Computed values

r2SCAN+rVV10 run on ZrTe3(001) (P21/m)/CdTe(110) (F-43m) (remark: this method failed a lab check: work of separation) finished: work of separation per unit area = 0.24 J/m^2
r2SCAN+rVV10 run on film of Ta(110) on Sr-ended SrHfO3(101) (orthorhombic perovskite type) (remark: this method failed a lab check: a work of adhesion's change between two substrates) finished: interface separation energy = 1.42 J/m^2, work of adhesion (capped at twice the metal surface energy) = 1.42 J/m^2, angle of contact = 120 degrees
r2SCAN with HSE06 band edges run on HfRh3 on BAs(001) (remark: this method failed its lab check) finished: Schottky barrier Φ_n = 1.31 eV, Schottky barrier Φ_p = 0.45 eV
r2SCAN+rVV10 run on MgSiAs2(110) (I-42d)/AgAlSe2(110) (I-42d), coincidence cell 2 finished: work of separation per unit interface area = 0.78 J/m^2, shortest interfacial contact distance = 2.36 angstrom, interface dipole barrier = -0.15 eV
r2SCAN+rVV10 run on Sc5Si3(0001) (P63/mcm)/GaP(111)B (F-43m) (remark: this method failed a lab check: work of separation) finished: work of separation per unit area = 2.55 J/m^2
r2SCAN+rVV10 run on P4/nmm ZrSiSe(001) on P-3m1 BaMg2P2(0001) (remark: this method failed a lab check: work of separation) finished: work of separation per unit area = 0.61 J/m^2
r2SCAN+rVV10 run on CoAl(110) (Pm-3m)/Ac(110) (Fm-3m) finished: work of separation per unit area = 2.27 J/m^2, shortest interfacial contact distance = 2.54 angstrom, Φ(CoAl) − Φ(Ac) = 2.19 eV
r2SCAN+rVV10 run on YSi2(10-11) (P6/mmm)/Pd(110) (Fm-3m) finished: work of separation per unit area = 4.24 J/m^2, shortest interfacial contact distance = 2.25 angstrom, Φ(YSi2) − Φ(Pd) = -0.74 eV
r2SCAN with HSE06 band edges run on AlGaN2(10-10)–PtZn interface (remark: this method failed its lab check) finished: Schottky barrier Φ_n = 2.20 eV, Schottky barrier Φ_p = 1.98 eV
r2SCAN+rVV10 with HSE06 band edges run on LaCu2(10-11) (P6/mmm)/KLaTe2(0001) (R-3m) interface (remark: this method failed a lab check: a barrier's change between two metals on one substrate) finished: Schottky barrier Φ_n = 0.10 eV, Schottky barrier Φ_p = 1.86 eV
r2SCAN run on In2AsP(001)–CoSi interface finished: interface energy = 1.53 J/m^2
dielectric-dependent PBE0 run on amorphous Y2Zr2O7 on GaN (remark: a learned potential made the glass) finished: computed gate dielectric bandgap = 5.725 eV